Calculated properties

We ran r²SCAN on the recoil ejection of Br from the surface of initially bare Cu(110), then modified (added Br: 5.6 per nm²) (kick along the outward normal to the Br atom, which has 2 Br-Cu bonds to the surface and is outermost, 0.72 nm² cell at 0 K) and found that its average Br-Cu bond length to the surface before the kick is 2.36 Å, its Bader charge on the kicked Br atom before the kick is -0.42 e and its average Bader charge on the bonded Cu neighbours prior to recoil is 0.18 e.